normal spinel magnesium aluminate, Mo interstitial defect / DFT-HSE06 (remark: this charge state isn't settled) / minimum Mo–O interatomic distance in charge state -2: 2.01 angstrom
hafnon (hafnium silicate), Mo interstitial defect / DFT-HSE06 / minimum Mo–O interatomic distance in charge state -2: 2.15 angstrom / minimum Mo–O interatomic distance in charge state -4: 2.16 angstrom
cubic perovskite strontium titanate, Mo interstitial defect / DFT-HSE06 / minimum Mo–O interatomic distance in charge state +6: 1.75 angstrom / minimum Mo–O interatomic distance in charge state +5: 1.83 angstrom / minimum Mo–O interatomic distance in charge state +4: 1.91 angstrom / minimum Mo–O interatomic distance in charge state +2: 2.04 angstrom / minimum Mo–O interatomic distance in charge state +1: 2.09 angstrom
o-hafnium oxide (space group Pca2_1), Mo substitutional on Hf / DD-RSH-CAM / minimum Mo–O interatomic distance in charge state -4: 2.10 angstrom / off-centre displacement of the Mo atom at charge -4: 0.71 angstrom
rutile titanium dioxide (space group P4_2/mnm), Mo interstitial defect / DFT-r2SCAN (remark: the guest may have taken a host atom's site; this charge state isn't settled) / minimum Mo–O interatomic distance in charge state +5: 1.79 angstrom
tetragonal BaTiO3 (space group P4mm), Mo on Ti's site / DFT-HSE06 (remark: the perfect host is probably unstable at 0 K) / minimum Mo–O interatomic distance in charge state -3: 2.07 angstrom / off-centre displacement of the Mo atom at charge -3: 0.13 angstrom
α-Al2O3 (space group R-3c), interstitial Mo / DFT-HSE06 / minimum Mo–O interatomic distance in charge state +6: 1.75 angstrom / minimum Mo–O interatomic distance in charge state +2: 2.07 angstrom / minimum Mo–O interatomic distance in charge state +1: 2.11 angstrom / minimum Mo–O interatomic distance in charge state 0: 2.17 angstrom / minimum Mo–O interatomic distance in charge state -2: 2.16 angstrom
Pb2ZrTiO6 (space group R3m), Mo on Pb's site, on the 3a site with 9 O neighbours at a mean 2.77 Å / DD-RSH-CAM / minimum Mo–O interatomic distance in charge state -1: 2.10 angstrom / off-centre displacement of the Mo atom at charge -1: 1.34 angstrom / minimum Mo–O interatomic distance in charge state -4: 2.12 angstrom / off-centre displacement of the Mo atom at charge -4: 1.40 angstrom
B-niobium pentoxide, Mo interstitial defect / DFT-HSE06 / minimum Mo–O interatomic distance in charge state +6: 1.76 angstrom / minimum Mo–O interatomic distance in charge state +3: 2.03 angstrom / minimum Mo–O interatomic distance in charge state +1: 2.03 angstrom / minimum Mo–O interatomic distance in charge state 0: 2.08 angstrom